Computed values

Calculations on [Ru(C<sub>4</sub>H<sub>3</sub>O<sub>6</sub>)(OH)(H<sub>2</sub>O)<sub>2</sub>] in aqueous solution (octahedral, triplet, ligand bound by 1 alcohol O and 2 carboxyl O, protonated at alcohol O; ligand, in any protonation state: L-tartrate) with B3LYP-D4/C-PCM with no outer waters yield a bond length from Ru to the ligand's alcohol O of 1.901 Å, a shortest bond length from Ru to the ligand's carboxyl O of 1.986 Å, a longest bond length from Ru to the ligand's carboxyl O of 2.030 Å, a bond length from Ru to hydroxide of 1.896 Å, a shortest bond length from Ru to water of 2.103 Å and a longest bond length from Ru to water of 2.121 Å.